[r²SCAN] (111)-oriented cubic Mg3Ga surface (space group Pm-3m), d_slab = 5.0 Å (remark: doubtful): N(E) within ~0.2 eV of EF = 0.377 states/eV per atom
[TM] hexagonal LaPdSn (space group P-62m): N(E) within ~0.2 eV of EF = 0.313 states/eV per atom
[HSE06] (010)-oriented monoclinic LaZrNbN3 surface (space group P21/m), d_slab = 9.9 Å: N(E) within ~0.2 eV of EF = 0.299 states/eV per atom
[PBEsol] (100)-oriented monoclinic SnSeTe surface (space group C2/m), d_slab = 11.6 Å (remark: doubtful: the cell's symmetry or starting geometry may have kept it from a lower structure): N(E) within ~0.2 eV of EF = 0.442 states/eV per atom